Computed values

ωB97M-V/SMD//B3LYP-D4 with no outer waters gives the aqueous conversion of [Hf(C6H5O)(OH)3(H2O)2] (distorted octahedral, singlet, ligand bound by 1 phenolic O) to [Hf(C6H5O)(OH)3(H2O)3] (pentagonal bipyramidal, singlet, ligand bound by 1 phenolic O) (balanced by liquid water; ligand, in any protonation state: phenolate) (remark: not checked against measurements) a standard Gibbs energy change at 25 °C of 22.4 kJ mol⁻¹.

DFT-LDA gives magnesium- and hafnium-codoped wurtzite AlN, with 8.33% and 8.33% of cation sites occupied, respectively (-3% biaxially strained (0001) film, disorder represented by a single Al₄₀Mg₄Hf₄N₄₈ SQS, concerted polarization flip through the flat-layered hexagonal structure) (remark: the same calculation in r2SCAN+rVV10 missed its lab check; real films switch at far lower fields) a homogeneous-switching coercive field from the path's steepest slope, forward of 42.7 MV/cm and an ideal coercive field from the steepest point of the switching energy profile, backward of 42.0 MV/cm.

DFT (r2SCAN) gives a Zn atom (bonded to 5 O; to 4 O without the defect; 3.53 Å from the defect) at an O vacancy (charge +2; the missing O was bonded to 1 In, 1 Ga and 1 Zn; nearest metals Zn at 1.9 Å, In at 2.2 Å, Zn at 2.5 Å, Ga at 3.1 Å and Zn at 3.4 Å) in amorphous InGaZnO4 (cooled at 270 K/ps) (remark: such values missed their lab check; a learned potential made the glass; includes a lasting rearrangement of the glass) a ⁶⁷Zn quadrupolar coupling constant C_Q of -23.1 MHz and a ηQ of 0.69.

DFT (r2SCAN) predicts that the (F_O–Mg_Zr) defect complex in m-zirconium(IV) oxide (O site (3 × Zr, 2.05–2.16 Å), q = -1) (remark: such values missed their lab check) has an initial-state ΔEB(O 1s) w.r.t. perfect crystal (one atom at r = 3.2 Å from defect center, higher-valued of 2 site types at this r) of -0.11 eV, an initial-state shift in O 1s core-electron binding energy (ΔCEBE) from its perfect-crystal value, for a single atom 3.3 Å from the defect center of -0.08 eV, an initial-state shift in O 1s core-electron binding energy (ΔCEBE) from its perfect-crystal value, for a single atom 3.5 Å from the defect center of -0.14 eV, an initial-state O 1s BE shift vs. the perfect crystal (avg. of 2 atoms, 3.6 Å from defect center) of -0.06 eV and an initial-state shift in O 1s core-electron binding energy (ΔCEBE) from its perfect-crystal value, for a single atom 3.7 Å from the defect center of -0.08 eV.